HSE gives a potassium atom occupying a lanthanum lattice site ($\mathrm{K_{La}}$) (next to 1 Bi, 3 Sb and 2 Te) in triclinic BiLa$_{6}$Sb$_{3}$Te$_{2}$ (P-1, #2) (on 1 of 18 sublattice sites) a near-Fermi-level density of states (DOS, window half-width ≈ 0.4 eV) of 0.265 states/eV per atom.
HSE gives SrGa2B2O7 (R32) a computed largest gap near E$_{F}$ of 5.707 eV and a computed HOMO-LUMO energy gap ΔE$_{HL}$ of 5.707 eV.
r²SCAN gives a (100)-oriented monoclinic Ni$_{6}$Fe$_{5}$Cr surface (C2/m, #12) (6.1 Å slab) a magnetization M of 1.74 μB/atom.
HSE gives a (100)-oriented tetragonal Pd$_{3}$Ir surface (I4/mmm, #139) (3.9 Å slab) a computed band-gap energy of 0.00 eV.
HSE gives a (100)-oriented monoclinic Tc$_{2}$P$_{3}$ surface (C2/m, #12) (15.3 Å slab) a work function Φ of 5.25 eV.
MACE-MPA-0 (machine-learned potential) predicts that a phosphorus atom occupying a selenium lattice site ($\mathrm{P_{Se}}$) (site 2 of 5) in monoclinic ZnCd$_{7}$Se$_{5}$Te$_{3}$ (Pm, #6) (on 1 of 10 sublattice sites) has a substitutional energy of 1.18 eV.
PET-OMat-S (machine-learned potential) predicts that the neutral silicon vacancy ($\mathrm{V_{Si}}$) in tetragonal Ag$_{2}$CaGeSi (I4mm, #107) (25-atom supercell, elemental reference states) has a formation enthalpy of 0.91 eV.
HSEsol predicts that tetragonal AlWTa$_{2}$ (P4/mmm, #123) has a computed band-gap energy of 0.00 eV.
SCAN+rVV10 gives a tantalum atom occupying a molybdenum lattice site ($\mathrm{Ta_{Mo}}$) in A15 Mo$_{3}$Ge (on 1 of 24 sublattice sites) (remark: doubtful: it includes the strain energy of another functional's geometry) a substitutional energy of -0.40 eV.
r²SCAN predicts that a neutral Cu vacancy in K2CuP (Cmcm) (32-atom cell) has a largest displacement of a host atom of 0.204 Å.
rev-vdW-DF2 gives a gold atom occupying a magnesium lattice site ($\mathrm{Au_{Mg}}$) in orthorhombic Zn$_{3}$MgSi$_{2}$O$_{8}$ (Imm2, #44) (on 1 of 4 sublattice sites) (remark: doubtful: it includes the strain energy of another functional's geometry) a substitutional energy of 7.54 eV.
HSE predicts that a (010)-oriented orthorhombic Rh$_{2}$CaB$_{2}$ surface (Fddd, #70) (9.2 Å slab) has a work function Φ of 4.21 eV.
HSE predicts that a neutral molybdenum-on-copper antisite defect ($\mathrm{Mo_{Cu}}$) in tetragonal MoCu$_{2}$Te$_{4}$ (I-4, #82) (35-atom supercell, elemental reference states) (remark: doubtful: it includes the strain energy of another functional's geometry) has a formation enthalpy of 1.02 eV.
WC gives the neutral fluorine interstitial ($\mathrm{F_{i}}$) in orthorhombic AlInPAs (I2$_{1}$2$_{1}$2$_{1}$, #24) (32-atom supercell, elemental reference states) (remark: doubtful: it includes the strain energy of another functional's geometry) a formation enthalpy of -2.41 eV.
HSEsol predicts that orthorhombic Ga$_{3}$Ir$_{4}$ScLa$_{2}$ (C222, #21) has a near-Fermi-level density of states (DOS, window half-width ≈ 0.4 eV) of 0.420 states/eV per atom.
r²SCAN+D3(BJ)-ATM gives a sodium atom occupying a calcium lattice site ($\mathrm{Na_{Ca}}$) (site 3 of 3) in wollastonite-type calcium metagermanate (on 1 of 6 sublattice sites) a net spin magnetic moment per cell of 1 μB and a largest on-site spin moment of 0.506 μB.
r²SCAN gives monoclinic SnPb$_{6}$SSe$_{6}$ (Cm, #8) an a-axis length of 7.502 Å, a lattice constant b of 4.332 Å and a length of lattice vector c of 24.89 Å.
LDA gives AuAsS (Pca21) (remark: doubtful: it includes the strain energy of another functional's geometry) a formation energy of -0.03 eV/atom.
r²SCAN predicts that the neutral gallium vacancy ($\mathrm{V_{Ga}}$) (site 2 of 3) in tetragonal Ga$_{3}$As$_{2}$Sb (P-4m2, #115) (24-atom simulation cell) has an average nearest-neighbor outward relaxation at the defect site of -0.370 Å and a largest displacement of a host atom of 0.531 Å.
GGA-PBEsol gives Ir13AuRh2 (Pmma) (middle pair) (remark: doubtful) an E(pair) − E(isolated defects) of -0.032 eV.
GGA-PBEsol gives tetragonal Nb$_{2}$TiB$_{2}$ (P4/mbm, #127) a single-crystal elastic constant C33 of 415.4 GPa, a single-crystal elastic constant C44 of 179.9 GPa, a Poisson's ratio from the Hill-averaged bulk and shear moduli of 0.220, a polycrystalline P-wave velocity of 7.976 km s⁻¹, a transverse wave speed c$_{T}$ in a polycrystalline solid of 4.776 km s⁻¹ and a Debye temperature derived from elastic moduli of 687.1 K.
rVV10 predicts that rhombohedral Al$_{4}$PtRu$_{3}$ (R-3m, #166) has a near-Fermi-level density of states (DOS, window half-width ≈ 0.2 eV) of 0.363 states/eV per atom.
HSE gives the neutral oxygen vacancy ($\mathrm{V_{O}}$) (site 1 of 2) in monoclinic silver metaborate (C2/m, #12) (32-atom simulation cell) a computed largest gap near E$_{F}$ of 2.484 eV and a computed HOMO-LUMO energy gap ΔE$_{HL}$ of 2.484 eV.
r²SCAN gives Ag substituting for Ti in TiCoSi (P-62m) (1 in 9) (remark: doubtful: the average over energy may be far from the value at the Fermi level itself, and can even change the other way) a near-Fermi-level density of states (DOS, window half-width ≈ 0.4 eV) of 0.650 states/eV per atom.